Within transition-state theory on HSE06-D3(BJ)//r²SCAN+rVV10, MoCl5 adsorbed on a full inhibitor layer of (dimethylamino)dimethyl(octyl)silane (bound by SiMe2(nOct)(NMe2) + H* → SiC10H23* + C2H7N; 2.7 per nm²), less one molecule per cell, on a-Al2O3 with a surface OH coverage of 7.2 per nm² (1.11 nm² supercell, gas pressure 10 Pa) (remark: not checked against measurements; energies may be too low, as the slab itself rearranged; it binds more strongly between the inhibitors; one patch of a glass that a learned potential made; rates may be too high at low temperature; the slab has a lower form; with estimated vibrations) is found to have a common logarithm of the fraction of sites occupied by the intact molecule at equilibrium at 400 °C, disregarding reactions of -6.1.
An O atom (bonded to 1 In and 2 Ga; 3.08 Å from the defect) at an O vacancy (charge +2; the missing O was bonded to 1 In and 2 Ga; nearest metals Ga at 1.7 Å, Ga at 1.9 Å, In at 2.2 Å, In at 3.2 Å and Ga at 3.5 Å) in a-In-Ga-O (cation ratio In:Ga = 1:2) was studied in DFT-r2SCAN (remark: not checked against measurements; a learned potential made the glass; without the cell's charged background, about 0.2 eV higher per unit of positive charge; with the core hole its sign may differ), where its initial-state O 1s binding energy relative to the average for oxygen in the defect-free film equals -0.28 eV and its O 1s binding energy shift in the initial-state approximation, relative to the same atom without the defect equals -0.09 eV.
Within DD-PBE0 on HSE06 geometries, Mg on Si's site in 4H-SiC (space group P63mc) (4H polytype, charge 0, spin 1, on the quasi-cubic site of Si, about Cs symmetry, nucleus: Si with 4 C at 1.85 to 1.90 Å, 3.76 Å from the atom with the most spin, mean of 2 alike) is found to have a N↑ − N↓ in the atom's Voronoi cell of 0.006 electrons.
Within HSE06 ΔSCF on r²SCAN+rVV10 geometries, a C atom (bonded to 3 H and N; C-N 1.48 Å; one of 5 alike) of intact adsorbed HfCp(NMe2)3 on bare Si(100), with buckled dimers (p(2×2)) (coverage 0.85 per nm²) (remark: not checked against measurements; partly dissociated, with a bond stretched by over 18%) is found to have a C 1s core-level shift relative to C bonded to 3 H and one N in gas-phase CpHf(NMe2)3 of 0.41 eV.
Within one-shot HSE06 on r²SCAN+rVV10 orbitals and geometries, a free-standing Hf0.5Zr0.5O2 slab (parent phase: monoclinic P21/c, orientation: (-111), cation layers: 5) (layer-by-layer Hf/Zr alternation, 1 O per surface exchanged for F (2 F per O) in a 44 Å² cell) (remark: not checked against measurements) is found to have a surface formation energy (mean of both faces, relative to the crystal and free HF and H2O at 0 K) of 0.28 J/m², an E_rel w.r.t. bulk monoclinic P21/c, HF(g) and H2O(g) at 0 K of 78.2 meV per cation, a reaction energy relative to the bare film per O replaced by 2 F, consuming HF and releasing H2O (negative if favorable) of -2.187 eV and an ionization energy shift with respect to the bare film (referenced to the bulk band edge, average of both faces) of 0.16 eV.
Within DFT-HSE06, Ge-doped wurtzite GaN with Ge on 6.25% of cation sites and charge-compensating vacancies on 2.08% of cation sites (unstressed, disorder represented by a single Ga44Ge3N48 quasirandom cell) (remark: not checked against measurements) is found to have a static dielectric constant perpendicular to c at fixed strain of 9.43 and a static dielectric constant parallel to c at constant strain, ε∥^S of 10.39.
Within DFT-HSE06, a bromine dopant on a nitrogen site in wurtzite GaN (charge state +2) is found to have an onsite force constant Φii of the bromine atom along any direction of 11.6 eV/Å².
the product complex for the gas-phase ligand-exchange reaction MoO2F2 + AlCl3 → MoO2ClF + AlCl2F (spin multiplicity 1) was studied in ωB97X-D3(BJ), where its Mo–F distance (bond broken in the reaction) equals 2.34 Å, its MBO of the Mo–F bond that breaks in the reaction equals 0.23, its Al–Cl distance (bond broken in the reaction) equals 3.90 Å, its MBO of the Al–Cl bond that breaks in the reaction equals 0.00, its distance between the Mo and Cl atoms that become bonded in the reaction equals 2.22 Å and its Mo-Cl Mayer bond order (bond formed by the reaction) equals 1.17.
gaseous GaCl(NEt2) (name: chloro(diethylamido)gallium) was studied in binary-encounter-Bethe (BEB) theory on Hartree-Fock orbitals with an ωB97M-V threshold (remark: not checked against measurements), where its electron-impact TICS at 10 eV equals 0.265 Å², its electron-impact TICS at 12 eV equals 0.747 Å², its electron-impact TICS at 15 eV equals 2.45 Å², its electron-impact TICS at 20 eV equals 6.53 Å², its electron-impact TICS at 30 eV equals 12.4 Å² and its electron-impact TICS at 50 eV equals 17.4 Å².
A complex of a carbon dopant on a silicon site and an arsenic dopant on a silicon site in alpha-quartz SiO2 (space group P3221) (charge state +1) was studied in DFT-r2SCAN, where its Bader charge of one O atom 0.9 Å from the defect center equals -1.08 e, its Bader charge of one O atom 2.1 Å from the defect center equals -1.36 e, its average net Bader charge of 2 oxygen atoms at a distance of 2.4 Å from the defect centre equals -1.38 e, its Bader charge of one O atom 2.5 Å from the defect center equals -1.36 e, its Bader charge of one O atom 3.0 Å from the defect center equals -1.36 e and its Bader charge of one Si atom 3.2 Å from the defect center equals 3.23 e.
The bromine interstitial in cubic W (space group Im-3m) (at 1 bar Br2, assuming no compound formation) was studied in DFT-r2SCAN (remark: not checked against measurements; the small cell strains the interstitial, raising its energy), where its log10 of the bromine solubility (atoms per host atom) at 100 °C equals -159.5, its log10 of the bromine solubility (atoms per host atom) at 400 °C equals -90.3 and its log10 of the bromine solubility (atoms per host atom) at 800 °C equals -58.1.
The reaction Ru(cymene)(chd) → Ru(cymene)* + chd* (Ru(cymene)(chd) = (1,3-cyclohexadiene)(p-cymene)ruthenium) on bare Ru(0001) (1.01 nm² cell, gas at 10 Pa) was studied in transition-state theory on rev-vdW-DF2//r²SCAN+rVV10 (remark: this method missed its lab check on sticking probabilities; a higher saddle may lie on the way; crowded by its periodic images; the adsorbed molecule has a nearly broken bond), where its base-10 logarithm of the per-site net rate in s⁻¹ at 150 °C, assuming no competing reactions equals 4.2, its base-10 logarithm of the per-site net rate in s⁻¹ at 250 °C, assuming no competing reactions equals 4.1, its base-10 logarithm of the per-site net rate in s⁻¹ at 350 °C, assuming no competing reactions equals 4.1 and its base-10 logarithm of the per-site net rate in s⁻¹ at 450 °C, assuming no competing reactions equals 4.0.
the gas-phase reaction Ta(NtBu)(NEt2)3 → Ta(NtBu)(NHEt)(NEt2)2 + C2H4 was studied in PBE0-D3(BJ) (remark: not checked against measurements), where its molar enthalpy of reaction, Δ_rH_m, at 298 K equals 90.1 kJ mol⁻¹ and its entropy change of the reaction at 298 K and 1 bar equals 183 J/(mol K).
the gas-phase reaction GaMe2(dmp) → GaMe2 + dmp (dmp: 3-dimethylaminopropyl) was studied in ωB97M-V//PBE0-D3(BJ) (remark: not checked against measurements), where its bond dissociation energy at 298 K (as an enthalpy) equals 376.7 kJ mol⁻¹, its Gibbs free energy of reaction at 298 K and 1 bar equals 310 kJ mol⁻¹, its Gibbs free energy of reaction at 500 K and 1 bar equals 265 kJ mol⁻¹ and its Gibbs free energy of reaction at 700 K and 1 bar equals 222 kJ mol⁻¹.
Within r²SCAN+rVV10, a rutile TiO2 supercell (8 formula units) containing 1 oxygen vacancy and 2 Sc substituting for Ti (most stable configuration found, (101)-oriented film pseudomorphic on SnO2, P1 symmetry) (remark: not checked against measurements) is found to have an O-projected weight of the valence band edge of 0.98, a proportion of the conduction band edge derived from titanium states of 0.89 and a proportion of the conduction band edge derived from oxygen states of 0.09.
Within r²SCAN+rVV10 with HSE06 band edges, an antimony dopant on an indium site in zinc-blende InAs (space group F-43m) (each chemical potential set to the energy per atom of the pure element) (remark: not checked against measurements) is found to have an energy of defect formation with the Fermi level at the gap centre of 1.32 eV and a thermodynamically stable charge state at EF = E_VBM + Eg/2 of 2 e.
Within rev-vdW-DF2, an ordered monolayer of the phosphonic acid C8H19O3P (R-PO(OH)2 → RPO3* + H2, R = octyl) on bare Cu(111) surface (3.64 molecules/nm², 1 per cell) (remark: this kind of calculation missed its lab check) is found to have a monolayer thickness d between the uppermost atoms of the uncoated substrate and of the molecules, neglecting H of 9.5 Å.
Sb on Al's site in zinc-blende AlAs (space group F-43m) (neutral) was studied in HSE06 (partly with r²SCAN force constants) + T-matrix (remark: not checked against measurements; from a small supercell, whose images affect the defect strongly; the force constants are rough), where its phonon-scattering resonance frequency f_res equals 1.3 THz.
Within RPBE//rev-vdW-DF2, the reaction Ni(CH2CHCH2)2(gas) + 2 SiH4(gas) ⟶ NiSi2(solid) + 2 CH3CHCH2(gas) + 3 H2(gas) (remark: this method missed its lab check, putting depositions too far uphill) is found to have an electronic reaction energy ΔEr of -2.64 eV, a free energy change of the reaction at 200 °C, 1 bar of each gas of -3.75 eV, a free energy change of the reaction at 300 °C, 1 bar of each gas of -3.99 eV and a free energy change of the reaction at 400 °C, 1 bar of each gas of -4.24 eV.
Within scalar-relativistic ωB97M-V, the Na–Sn pair (neutral atoms, isolated) (head-on impact, CM-frame energies, lowest electronic state obtained) (remark: not checked against measurements) is found to have a r_min at 1 eV of 2.075 Å, a r_min at 3 eV of 1.881 Å, a r_min at 10 eV of 1.569 Å, a r_min at 30 eV of 1.274 Å, a r_min at 100 eV of 0.995 Å and a r_min at 300 eV of 0.749 Å.
Within DFT (LDA), ZrO2 in the polar orthorhombic Pca2_1 structure with Ca replacing 3.12% of the cations and O vacancies on 1.56% (compensating) and 1.56% (uncompensated) of the O sites (stress-free cell, one SQS of composition Zr31CaO62, uniform +P to -P reversal, polar ↔ spacer layers) (remark: the same calculation in r2SCAN+rVV10 missed its lab check; real films switch at far lower fields) is found to have an intrinsic coercive field for forward switching, from the steepest slope of the energy path of 8.2 MV/cm and a theoretical intrinsic coercivity from the steepest slope of the polarization-reversal path, backward of 6.4 MV/cm.
the breaking of the Si-N bond by HF2⁻(aq) in SiN_x modeled as the cluster Si(NH2)2(OH)-NH2 (with 3 extra explicit water molecules and 1 M etchant, via an associative route other than the lowest route identified) was studied in ωB97M-V/C-PCM//B3LYP-D4 (remark: this method missed its lab check; ωB97M-V's Si-N barriers are far below those from measured etch rates), where its overall free-energy barrier ΔG‡ (25 °C, largest climb from the reactants or any earlier minimum) equals 46.0 kJ mol⁻¹.
Si–O bond cleavage in the silicon oxynitride cluster model SiF3-OSi(NH2)3 by F⁻ in aqueous solution (3 extra explicit H2O, [etchant] = 1 M, associative pathway) was studied in ωB97M-V/C-PCM//B3LYP-D4 (remark: this method missed its lab check), where its complexation free energy at 25 °C (reactant complex minus separated reactants) equals 39.8 kJ mol⁻¹, its ΔG of the first intermediate (adduct) vs. separated reactants at 25 °C equals -21.4 kJ mol⁻¹, its ΔG_TS2 relative to the free reactants (Si-O bond forming, T = 25 °C) equals -1.1 kJ mol⁻¹, its relative Gibbs energy of the adduct INT2 (25 °C, separated reactants as zero) equals -17.8 kJ mol⁻¹, its Gibbs free energy change at 25 °C from the isolated reactants to the third transition state (transfer of hydrogen) equals -11.9 kJ mol⁻¹ and its free energy of adduct intermediate IM3 with respect to the isolated reactants at 25 °C equals -31.8 kJ mol⁻¹.
an N DB (neighbors: 2 Ga, 1 Al) with H added, close to the interface between Al2O3 and Al0.25Ga0.75N(0001) (interface 2 (Al2O3 on N-polar Al0.25Ga0.75N(000-1)), 1.3 Å into the Al0.25Ga0.75N) was studied in DFT-r2SCAN (remark: one site in one model; a lower structure may be missing; not checked against measurements), where its binding energy of H relative to a free H atom (positive if bound), charge state 0 before and after binding equals 4.76 eV, its binding energy of H in the p-type limit (EF at the Al0.25Ga0.75N VBM, free-atom reference, positive if bound) equals 4.76 eV, its energy released on binding a free H atom with the Fermi level in the middle of the Al0.25Ga0.75N band gap equals 4.35 eV and its E_bind(H) (isolated-atom reference, exothermic positive, EF = E_CBM of Al0.25Ga0.75N) equals 2.91 eV.
W substituting for one Si atom at a depth of 5.3 Å in Si-terminated ZrSi2(021) (axes c < a < b, W relaxes off the site) was studied in BEEF-vdW on rescaled rev-vdW-DF2 geometries (remark: the same calculation in rev-vdW-DF2 missed its lab check on pure metals), where its substitutional formation energy E_form (W supplied by solid tungsten, Si removed to solid silicon) equals 3.16 eV.
An In atom (bonded to 6 O at 2.06 to 2.31 Å) in amorphous 3:1:2 indium-gallium-zinc oxide (sample 6, generated by quenching, no defect introduced) was studied in LAK on r²SCAN geometries (remark: such values missed their lab check, which had only other elements; a learned potential made the glass), where its nuclear quadrupole interaction constant C_Q(¹¹⁵In) equals -190 MHz.
Within DFT-r2SCAN, a Zn atom (bonded to 4 O; 3.88 Å from the defect) at interstitial H (charge +1; as a hydroxyl; nearest metals Zn at 2.2 Å, Ga at 2.5 Å, In at 2.7 Å, In at 2.7 Å and In at 2.7 Å) in amorphous 5:1:3 indium-gallium-zinc oxide (remark: such values missed their lab check; a learned potential made the glass; the structure isn't a minimum in HSE06) is found to have a ⁶⁷Zn NMR quadrupolar coupling parameter C_Q of 18.2 MHz and an asymmetry parameter η of the electric field gradient tensor of 0.60.
Within transition-state theory on HSE06-D3(BJ)//r²SCAN+rVV10, the reaction [C6H13S]* + HfCl4 → Cl* + [C6H13S]HfCl3 at a full inhibitor layer of hexanethiol (bound by HexSH + OH* → C6H13S* + H2O; 4.2 per nm²) on a-HfO2 with a surface OH coverage of 6.7 per nm² (1.19 nm² supercell, gas pressure 10 Pa) (remark: not checked against measurements; from a constrained structure, not a true saddle; one patch of a glass that a learned potential made; the top may be a constrained point on the way into the layer; with estimated vibrations) is found to have an Arrhenius activation energy of the surface reaction starting from the adsorbed state at 250 °C of 1.19 eV, a log10(k/s⁻¹) from the adsorbed state at 250 °C of 1.6 and a log10 of the reaction probability at 250 °C of -5.6.
the gas-phase reaction WO2Cl → WO2 + Cl was studied in ωB97M(2)//PBE0-D3(BJ), where its 298 K enthalpy of reaction equals 467.0 kJ mol⁻¹.
Within HSE06 on r²SCAN+rVV10 geometries, Mn-doped Pbcn HfO2 (3.12 cat.% Mn) with compensating O vacancies on 1.56% of O sites (unstressed, disorder represented by a single Hf31MnO63 quasirandom cell) (remark: not checked against measurements) is found to have a calculated band gap (counting any defect levels) of 3.16 eV.
A Ga atom (bonded to 5 O; to 6 O without the defect; 2.25 Å from the defect) at an O vacancy holding one H (charge -1; as H on metal; the missing O was bonded to 3 Ga; nearest metals Ga at 1.8 Å, Ga at 2.0 Å, Ga at 2.3 Å, In at 2.8 Å and Ga at 2.9 Å) in amorphous 1:4:1 indium-gallium-zinc oxide was studied in HSE06 on r²SCAN geometries (remark: such values missed their lab check; a learned potential made the glass; metals trap two of the electrons, and in HSE06 such forms are almost never as stable as charge +1; includes a lasting rearrangement of the glass), where its quadrupole interaction constant C_Q of the ⁷¹Ga nucleus equals -16.3 MHz.
Within rev-vdW-DF2, the reaction Al(Me-amd)* → Al* + Me-amd* on Al/Co-terminated CoAl(110) (Me-amd: N,N'-dimethylacetamidinate) (remark: this method puts whole depositions too far uphill) is found to have a reaction energy E_rxn, non-interacting separate adsorbates of 0.58 eV.